First-principles data

Compound & System & Method & Remark & Result \\
\hline
amorphous Si3N4 surface with 4.3 NH2 nm⁻² and 4.3 NH nm⁻² & tricarbonyl(2,3-dimethylbutadiene)ruthenium adsorbed on a full inhibitor layer of butanal (bound by butanal → C4H8O*; 0.9 per nm²), 1.16 nm² cell & transition-state theory on r²SCAN+rVV10 & not checked against measurements; one patch of a glass that a learned potential made; the slab has a lower form; with estimated vibrations & Arrhenius activation energy of molecular desorption (250 °C) 0.67 eV; log10 of the prefactor of molecular desorption in s⁻¹ (250 °C) 18.4; log10 of the rate constant of molecular desorption in s⁻¹ (150 °C) 10.4; log10 of the rate constant of molecular desorption in s⁻¹ (250 °C) 11.9; log10 of the rate constant of molecular desorption in s⁻¹ (350 °C) 13.0 \\
bare Ru(0001) & MoCl5 adsorbed on a full inhibitor layer of acetylacetone (enol) (bound by Hacac → C5H7O2* + ½ H2; 2.5 per nm²), less one molecule per cell,, 1.57 nm² cell & transition-state theory on r²SCAN+rVV10 & not checked against measurements; with estimated vibrations & Arrhenius activation energy of molecular desorption (400 °C) 3.55 eV; log10 of the prefactor of molecular desorption in s⁻¹ (400 °C) 18.6; log10 of the rate constant of molecular desorption in s⁻¹ (250 °C) -15.6; log10 of the rate constant of molecular desorption in s⁻¹ (400 °C) -8.0; log10 of the rate constant of molecular desorption in s⁻¹ (550 °C) -3.2 \\
clean copper (111) surface & H2O adsorbed on a full inhibitor layer of methanethiol (bound by MeSH → CH3S* + ½ H2; 6.1 per nm²), 1.48 nm² cell & transition-state theory on rev-vdW-DF2//r²SCAN+rVV10 & r2SCAN+rVV10 missed its lab check on layers' densities and losses & Arrhenius activation energy of molecular desorption (250 °C) 0.14 eV; log10 of the rate constant of molecular desorption in s⁻¹ (150 °C) 12.4; log10 of the rate constant of molecular desorption in s⁻¹ (250 °C) 12.7; log10 of the rate constant of molecular desorption in s⁻¹ (350 °C) 12.9; log10 of the rate constant of molecular desorption in s⁻¹ (450 °C) 13.0 \\
amorphous Al2O3 with 7.2 OH per 100 Å² of surface & MoO2Cl2 adsorbed on a full inhibitor layer of HCOOH (bound by HCOOH + OH* → CHO2* + H2O; 4.5 per nm²), less one molecule per cell,, 1.11 nm² cell & transition-state theory on ωB97M-V//r²SCAN+rVV10 & not checked against measurements; one patch of a glass that a learned potential made; the slab has a lower form; with estimated vibrations & Arrhenius activation energy of molecular desorption (400 °C) 0.73 eV; log10 of the rate constant of molecular desorption in s⁻¹ (250 °C) 10.2; log10 of the rate constant of molecular desorption in s⁻¹ (400 °C) 11.8; log10 of the rate constant of molecular desorption in s⁻¹ (550 °C) 12.8 \\
clean molybdenum (110) surface & Mo(C6H6)2 adsorbed on a full inhibitor layer of butanethiol (bound by BuSH → C4H9S* + ½ H2; 5.9 per nm²), less one molecule per cell,, 1.54 nm² cell & transition-state theory on r²SCAN+rVV10 & not checked against measurements; a structure isn't fully relaxed; with estimated vibrations & Arrhenius activation energy of molecular desorption (250 °C) 0.43 eV; log10 of the prefactor of molecular desorption in s⁻¹ (250 °C) 16.4; log10 of the rate constant of molecular desorption in s⁻¹ (150 °C) 11.3; log10 of the rate constant of molecular desorption in s⁻¹ (250 °C) 12.3; log10 of the rate constant of molecular desorption in s⁻¹ (350 °C) 13.0 \\
monoclinic ZrO2(-111), hydroxylated (4.5 bridging OH per nm²) & bis(ethylcyclopentadienyl)ruthenium adsorbed on a full inhibitor layer of acetic acid (bound by AcOH + OH* → C2H3O2* + H2O; 4.5 per nm²), less one molecule per cell,, 1.33 nm² cell & transition-state theory on rev-vdW-DF2//r²SCAN+rVV10 & not checked against measurements; with estimated vibrations & Arrhenius activation energy of molecular desorption (250 °C) 0.79 eV; log10 of the rate constant of molecular desorption in s⁻¹ (150 °C) 8.8; log10 of the rate constant of molecular desorption in s⁻¹ (250 °C) 10.6; log10 of the rate constant of molecular desorption in s⁻¹ (350 °C) 11.8 \\
TiN(100) (clean surface) & diethyl disulfide adsorbed, 1.16 nm² cell & transition-state theory on optB88-vdW//r²SCAN+rVV10 & not checked against measurements & Arrhenius activation energy of molecular desorption (250 °C) 1.00 eV; log10 of the rate constant of molecular desorption in s⁻¹ (150 °C) 5.3; log10 of the rate constant of molecular desorption in s⁻¹ (250 °C) 7.6; log10 of the rate constant of molecular desorption in s⁻¹ (350 °C) 9.2; log10 of the rate constant of molecular desorption in s⁻¹ (450 °C) 10.2 \\
amorphous HfO2 with 6.7 OH per 100 Å² of surface & butanoic acid adsorbed, 1.19 nm² cell & transition-state theory on ωB97M-V//r²SCAN+rVV10 & not checked against measurements; one patch of a glass that a learned potential made & Arrhenius activation energy of molecular desorption (250 °C) 1.54 eV; log10 of the rate constant of molecular desorption in s⁻¹ (150 °C) 0.0; log10 of the rate constant of molecular desorption in s⁻¹ (250 °C) 3.6; log10 of the rate constant of molecular desorption in s⁻¹ (350 °C) 6.0; log10 of the rate constant of molecular desorption in s⁻¹ (450 °C) 7.6 \\
bare C54-TiSi2(001) slab & MoO2Cl2 adsorbed on a full inhibitor layer of butanal (bound by butanal → C4H7O* + H*; 3.8 per nm²), less one molecule per cell,, 1.57 nm² cell & transition-state theory on optB88-vdW//r²SCAN+rVV10 & not checked against measurements; the slab has a lower form; with estimated vibrations & Arrhenius activation energy of molecular desorption (400 °C) 3.06 eV; log10 of the rate constant of molecular desorption in s⁻¹ (250 °C) -11.6; log10 of the rate constant of molecular desorption in s⁻¹ (400 °C) -5.0; log10 of the rate constant of molecular desorption in s⁻¹ (550 °C) -0.9 \\
amorphous SiO2 with 4.1 OH per 100 Å² of surface & MoCl5 adsorbed on a full inhibitor layer of HCOOH (bound by HCOOH + OH* → CHO2* + H2O; 4.1 per nm²), less one molecule per cell,, 1.45 nm² cell & transition-state theory on optB88-vdW//r²SCAN+rVV10 & not checked against measurements; one patch of a glass that a learned potential made; the slab has a lower form; with estimated vibrations & Arrhenius activation energy of molecular desorption (400 °C) 1.05 eV; log10 of the rate constant of molecular desorption in s⁻¹ (250 °C) 8.0; log10 of the rate constant of molecular desorption in s⁻¹ (400 °C) 10.2; log10 of the rate constant of molecular desorption in s⁻¹ (550 °C) 11.6 \\
Cu2O(100) with 5.6 bridging OH per nm² (a model of copper's native oxide) & tetrakis(dimethylamido)hafnium adsorbed on a full inhibitor layer of bis(dimethylamino)dimethylsilane (bound by SiMe2(NMe2)2 + H* → SiC4H12N* + C2H7N; 1.4 per nm²), 1.43 nm² cell & transition-state theory on r²SCAN+rVV10 & not checked against measurements; with estimated vibrations & Arrhenius activation energy of molecular desorption (250 °C) 0.92 eV; log10 of the prefactor of molecular desorption in s⁻¹ (250 °C) 19.1; log10 of the rate constant of molecular desorption in s⁻¹ (150 °C) 8.1; log10 of the rate constant of molecular desorption in s⁻¹ (250 °C) 10.2; log10 of the rate constant of molecular desorption in s⁻¹ (350 °C) 11.6 \\
clean tungsten (110) surface & (diisopropylamino)silane adsorbed on a full inhibitor layer of butanethiol (bound by BuSH → C4H9* + S* + ½ H2; 2.7 per nm²), less one molecule per cell,, 1.48 nm² cell & transition-state theory on optB88-vdW//r²SCAN+rVV10 & not checked against measurements; with estimated vibrations & Arrhenius activation energy of molecular desorption (250 °C) 2.72 eV; log10 of the rate constant of molecular desorption in s⁻¹ (150 °C) -13.7; log10 of the rate constant of molecular desorption in s⁻¹ (250 °C) -7.5; log10 of the rate constant of molecular desorption in s⁻¹ (350 °C) -3.3 \\
clean cobalt (0001) surface & bis(cyclopentadienyl)cobalt adsorbed on a full inhibitor layer of bis(dimethylamino)dimethylsilane (bound by SiMe2(NMe2)2 → SiC6H17N2* + ½ H2; 0.7 per nm²), 1.47 nm² cell & transition-state theory on rev-vdW-DF2//r²SCAN+rVV10 & not checked against measurements; with estimated vibrations & Arrhenius activation energy of molecular desorption (250 °C) 0.93 eV; log10 of the rate constant of molecular desorption in s⁻¹ (150 °C) 5.4; log10 of the rate constant of molecular desorption in s⁻¹ (250 °C) 7.5; log10 of the rate constant of molecular desorption in s⁻¹ (350 °C) 8.9 \\
amorphous MoO3 with 4.1 OH per nm² (a model of molybdenum's native oxide) & MoCl5 adsorbed, 1.46 nm² cell & transition-state theory on optB88-vdW//r²SCAN+rVV10 & not checked against measurements; one patch of a glass that a learned potential made & Arrhenius activation energy of molecular desorption (250 °C) 1.11 eV; log10 of the rate constant of molecular desorption in s⁻¹ (150 °C) 4.3; log10 of the rate constant of molecular desorption in s⁻¹ (250 °C) 6.8; log10 of the rate constant of molecular desorption in s⁻¹ (350 °C) 8.5; log10 of the rate constant of molecular desorption in s⁻¹ (450 °C) 9.7 \\
amorphous TiO2 with 4.1 OH per nm² & H2 adsorbed on a full inhibitor layer of butanethiol (bound by BuSH + OH* → C4H9S* + H2O; 2.7 per nm²), 1.46 nm² cell & transition-state theory on r²SCAN+rVV10 & this method missed its lab check on layers' densities and losses; one patch of a glass that a learned potential made & Arrhenius activation energy of molecular desorption (250 °C) 0.01 eV; log10 of the prefactor of molecular desorption in s⁻¹ (250 °C) 12.9; log10 of the rate constant of molecular desorption in s⁻¹ (150 °C) 12.8; log10 of the rate constant of molecular desorption in s⁻¹ (250 °C) 12.8; log10 of the rate constant of molecular desorption in s⁻¹ (350 °C) 12.8; log10 of the rate constant of molecular desorption in s⁻¹ (450 °C) 12.8 \\
bare Si(100) in the p(2×2) buckled-dimer reconstruction & PCl3 adsorbed, 1.18 nm² cell & transition-state theory on HSE06-D3(BJ)//r²SCAN+rVV10 & not checked against measurements & Arrhenius activation energy of molecular desorption (250 °C) 1.16 eV; log10 of the rate constant of molecular desorption in s⁻¹ (150 °C) 2.9; log10 of the rate constant of molecular desorption in s⁻¹ (250 °C) 5.6; log10 of the rate constant of molecular desorption in s⁻¹ (350 °C) 7.4; log10 of the rate constant of molecular desorption in s⁻¹ (450 °C) 8.7 \\